Calculated properties

Y2GeMoO8 (I-4), Ga incorporated on the Ge sublattice (GaGe), 1-in-4 replacement by r2SCAN+D3(BJ) -> substitution energy 2.23 eV
Rb2NiF4 (I4/mmm), Fe substituting for Ni, 1 in 4 by r2SCAN+rVV10 -> net spin moment of the cell 2 μB, largest spin moment on one atom 3.499 μB
CaV2O5 (Pmmn) by DSH -> calculated gap between filled and empty levels 5.088 eV, largest spin moment on one atom 0.824 μB
Ti6PtTe2 (P-62m), neutral missing Te atom (VTe), 27 atoms per supercell by r2SCAN -> density of states within about 0.4 eV of the Fermi level 0.978 states/eV per atom